First-principles data

We ran r2SCAN+rVV10 on Tl3In3SnBr8 (space group No. 166) and found that its nearest-neighbour bond length d(Sn–Br) is 3.01 Å, its nearest-neighbour bond length d(In–Br) is 3.27 Å and its nearest-neighbour bond length d(Tl–Br) is 3.29 Å.

We ran r2SCAN meta-GGA on Sr2Zn2In3 (space group Cmcm) and found that its hyperbolic spectral bandwidth Δ(ħω) is 0.00 eV and its mean interband ε″ (800–2500 nm) is 32.